## Fr3IrF6 (Fm-3m), (110) surface, 10.2 Å film
DFT-r2SCAN results
E$_{vac}$ − E$_{VBM}$: 3.71 eV

## tetragonal copper aluminum diselenide (CuAlSe$_{2}$) (P4$_{2}$/m, no. 84), (1 0 1) surface, 12.5 Å thin film
r2SCAN+D3(BJ) results
E$_{vac}$ − E$_{VBM}$: 5.86 eV

## (11$\bar{2}$0)-oriented rhombohedral SnGe$_{3}$Se$_{3}$Te surface (R3m, no. 160), 6.1 Å thin film
DFT-HSE06 results
E$_{vac}$ − E$_{VBM}$: 5.18 eV

## (11$\bar{2}$0)-oriented hexagonal Ba$_{2}$Zn$_{2}$SiSn surface (P$\bar{6}$m2, no. 187), 9.0 Å thin film
DFT (LDA) results
E$_{vac}$ − E$_{VBM}$: 2.81 eV

## Pb6S5Te (P2/m), (110) surface, 11.0 Å film
r2SCAN+rVV10 results
E$_{vac}$ − E$_{VBM}$: 5.03 eV

## (1 0 0)-oriented tetragonal Al$_{2}$MoO$_{6}$ surface (P4$_{2}$/mnm, no. 136), 9.0 Å thin film
HSE12s results
E$_{vac}$ − E$_{VBM}$: 8.70 eV

## (1 0 0)-oriented orthorhombic Ca$_{2}$CdSb$_{2}$ surface (Cmc2$_{1}$, no. 36), 9.2 Å thin film
BEEF-vdW results
E$_{vac}$ − E$_{VBM}$: 4.28 eV

## GaSe2, sheet
vdW-DF2 results
E$_{vac}$ − E$_{VBM}$: 5.06 eV

## In2TeS (Pmn21), (110) surface, 9.4 Å film
DFT-HSE06 results
E$_{vac}$ − E$_{VBM}$: 5.26 eV

## (11$\bar{2}$0)-oriented hexagonal SrHOCl surface (P6$_{3}$mc, no. 186), 4.1 Å thin film
r2SCAN+D4 results
E$_{vac}$ − E$_{VBM}$: 6.51 eV

## MgZn4Se5 (I-4), (100) surface, 13.5 Å film
BEEF-vdW results
E$_{vac}$ − E$_{VBM}$: 5.94 eV

## CdHgS2 (Pmc21), (010) surface, 7.2 Å film
DFT-r2SCAN results
E$_{vac}$ − E$_{VBM}$: 6.05 eV

## (0 1 0)-oriented monoclinic CuAlSSe surface (Cc, no. 9), 11.5 Å thin film
DFT-HSE06 results
E$_{vac}$ − E$_{VBM}$: 6.26 eV

## (0 1 0)-oriented orthorhombic ordered In$_{0.4}$Al$_{0.6}$Sb surface (Imm2, no. 44), 11.1 Å thin film
sX-LDA results
E$_{vac}$ − E$_{VBM}$: 5.14 eV

## PtO2 (Pa-3), (001) surface, 9.8 Å film
DFT-PBEsol results
E$_{vac}$ − E$_{VBM}$: 6.45 eV

## (0 1 0)-oriented monoclinic RbGaP surface (C2/m, no. 12), 9.9 Å thin film
DFT-r2SCAN results
E$_{vac}$ − E$_{VBM}$: 2.42 eV

## (1 1 0)-oriented cubic Sr$_{2}$RuH$_{6}$ surface (Fm$\bar{3}$m, no. 225), 10.6 Å thin film
TPSS results
E$_{vac}$ − E$_{VBM}$: 3.85 eV

## orthorhombic scandium oxybromide (ScOBr) (Pmmn, no. 59), ultrathin sheet, 2 layers thick
rVV10 results
E$_{vac}$ − E$_{VBM}$: 7.29 eV

## hexagonal lead selenide (PbSe) (P6$_{3}$/mmc, no. 194), (11$\bar{2}$0) surface, 8.4 Å thin film
DFT-HSE06 results
E$_{vac}$ − E$_{VBM}$: 4.81 eV

## Ca2SF2, (11-20) film, about 10 Å thick (on the ordered crystal's own axes)
DFT-r2SCAN results
E$_{vac}$ − E$_{VBM}$: 4.77 eV

## InSnI3 (R-3), (11-20) surface, 8.0 Å film
DFT (LDA) results
E$_{vac}$ − E$_{VBM}$: 5.66 eV

## (0 0 1)-oriented wolframite-type iron(II) molybdate surface, 7.3 Å thin film
DFT-r2SCAN results
E$_{vac}$ − E$_{VBM}$: 5.88 eV

## (0 0 1)-oriented monoclinic RbAgS$_{3}$ surface (C2/c, no. 15), 3.5 Å thin film
DFT-r2SCAN results
E$_{vac}$ − E$_{VBM}$: 5.05 eV

## monoclinic RhSeI (P2$_{1}$/m, no. 11), ultrathin sheet, 2 layers thick
r2SCAN+D3(BJ) results
E$_{vac}$ − E$_{VBM}$: 5.33 eV

## (0 1 0)-oriented monoclinic Ba$_{2}$SbSnP surface (P2$_{1}$/m, no. 11), 6.9 Å thin film
DFT (LDA) results
E$_{vac}$ − E$_{VBM}$: 3.66 eV

## (0 1 0)-oriented monoclinic Li$_{2}$Ba$_{2}$ZrS$_{5}$ surface (C2/m, no. 12), 4.0 Å thin film
HISS+SOC results
E$_{vac}$ − E$_{VBM}$: 6.30 eV

## (0 1 0)-oriented monoclinic InGa$_{2}$P$_{2}$Sb surface (Cm, no. 8), 4.1 Å thin film
DFT-r2SCAN results
E$_{vac}$ − E$_{VBM}$: 5.48 eV

## (0 1 0)-oriented orthorhombic CdZn$_{4}$S$_{3}$Te$_{2}$ surface (Imm2, no. 44), 8.1 Å thin film
DFT (LDA) results
E$_{vac}$ − E$_{VBM}$: 5.10 eV

## (1 1 0)-oriented tetragonal ordered Sn$_{0.8}$Ge$_{0.2}$Se surface (I4, no. 79), 13.1 Å thin film
HISS results
E$_{vac}$ − E$_{VBM}$: 4.58 eV

## orthorhombic CuAsSe$_{2}$ (Pnma, no. 62), ultrathin sheet, 2 layers thick
HSE12s+SOC results
E$_{vac}$ − E$_{VBM}$: 5.06 eV

## CoPTe (Pca21), (010) surface, 17.4 Å film
TM results
E$_{vac}$ − E$_{VBM}$: 4.90 eV

## (0 0 1)-oriented monoclinic CsHgBrI$_{2}$ surface (P2$_{1}$/m, no. 11), 8.2 Å thin film
DFT-PBEsol results
E$_{vac}$ − E$_{VBM}$: 5.82 eV